Task: estimate the MACE-MPA-0+D3(BJ) (machine-learned potential) result for a (010) slab of orthorhombic barium strontium oxide BaSr4O5 (space group Immm, no. 71) (thickness t = 5.2 Å).
Answer: surface energy 0.64 J/m2

Task: estimate the CHGNet 0.3.0 (machine-learned potential) result for the (0001) surface of GdH3O3 (space group P63/m) (7.2 Å film).
Answer: surface energy 0.40 J/m2